First-principles data

titanium nitride (Fm-3m), C atom adsorption on the (100) surface, stepped (501) surface, unreconstructed, step direction [010], 10.5 Å terrace width, C midway across the terrace with 8.4 Å of step per C, bonded to 1 N and 1 Ti on the terrace | r2SCAN+rVV10 on rescaled PBEsol geometries (remark: not checked against measurements; a single point with large forces left, so relaxing it would change the energy; the surface rearranges with the guest at the step, so a lower structure may exist) | ΔE vs. lowest-energy terrace site: 0.01 eV
ruthenium aluminide (Pm-3m), H atom adsorption on the (110) surface, unreconstructed vicinal (5 4 -1) surface, steps along [1-11], terrace width 10.9 Å, one H per 10.3 Å of step length, H at a mid-terrace site coordinated to 2 terrace Ru | r2SCAN+rVV10 on rescaled PBEsol geometries (remark: not checked against measurements; run without spin, though a magnetic state may lie lower) | ΔE vs. lowest-energy terrace site: 0.01 eV